DFT results

When a (1 1 0)-oriented MgWO₄ surface (P-43m, no. 215) is calculated with r2SCAN meta-GGA, the specific surface energy is 0.80 J m-2.

We ran r2SCAN meta-GGA on a (10-10)-oriented Ti₄SnC₃ surface (P6₃/mmc, no. 194) and found that its specific surface energy is 1.98 J m-2.

We ran r2SCAN meta-GGA on a (1 3 2)-oriented Mg₂V₂O₇ surface (C2/m, no. 12) and found that its specific surface energy is 0.80 J m-2.

We ran r2SCAN meta-GGA on the (001) surface of Zr2TiSi4SbSe (Amm2) and found that its specific surface energy is 0.19 J m-2.

When a (1 1 3)-oriented ScNb₂Os₄Al surface (P4/mmm, no. 123) is calculated with r2SCAN meta-GGA, the specific surface energy is 3.07 J m-2.

We ran r2SCAN+rVV10 on a (0 1 0)-oriented RbCaCl₃ surface (Pnma, no. 62) (another cut) and found that its specific surface energy is 0.45 J m-2.

When a (3 1 0)-oriented Zr₄ON₃ surface (Pm-3m, no. 221) is calculated with DFT (PBEsol), the specific surface energy is 2.00 J m-2.

We ran r2SCAN meta-GGA on the (01-12) surface of BiMgO3 (R3) (remark: may be polar) and found that its specific surface energy is 0.65 J m-2.

When a (0 1 0)-oriented GdFeO3-type NaPaO₃ surface is calculated with r2SCAN meta-GGA (remark: may be polar), the specific surface energy is 1.53 J m-2.

We ran r2SCAN meta-GGA on a (0 0 1)-oriented AgPd₇O₁₂ surface (P2/m, no. 10) and found that its specific surface energy is 1.20 J m-2.

We ran r2SCAN meta-GGA on a (1 0 3)-oriented CuAu₂ surface (I4/mmm, no. 139) and found that its specific surface energy is 1.03 J m-2.

We ran r2SCAN meta-GGA on the (001) surface of TaW4GeB2 (I4/mcm) and found that its specific surface energy is 2.68 J m-2.